Computed values

cubic WO2 (#225), under 10 GPa pressure by PBEsol -> lowest optical phonon at the zone centre (negative if imaginary) -126.5 cm⁻¹
tetragonal KAg2VO4 (#121) by PBEsol -> mean electron effective mass 1.05 electron masses